Calculated properties

According to r2SCAN, Sr3La2Sb4 (No. 4) has an atomic volume of 35 Å3/atom.